| compound | system | functional | remark | harmonic vibrational frequency [cm⁻¹] |
|---|---|---|---|---|
| α-cristobalite SiO<sub>2</sub>(101) surface with 4.9 single silanol groups per nm² | band of the bend of OH bonded to Hf and Si (one mode per cell) at the reacting site before the step O-HfCl3* + glycol → O-HfCl2(OCH2CH2OH)* + HCl (earlier: HfCl4 binds at O-H and loses Cl as HCl), 1.6 nm² surface cell | PBEsol | such values missed their lab check in r2SCAN+rVV10 | 1152 |